formula & space group & case & method & cell length a [Å] & lattice parameter b [Å] & lattice parameter c [Å] & density [g/cc] & mean nearest-neighbour distance [Å] & shortest As–X distance (X in the first shell) [Å] \\
\hline
In4Ga2P3As3 & Cm & -1.5% biaxial strain in the (001) plane & DFT (LDA) & 17.61 & 4.027 & 8.261 & 5.331 & 2.452 & 2.426 \\